Simulation summary

formula & symmetry & theory & energy of mixing from Cd4SSe3 and Hg4SSe3 in the Amm2 structure [meV/atom] \\
\hline
Cd$_2$Hg$_2$SSe$_3$ & Amm2 & SCAN+rVV10 & 5.512 \\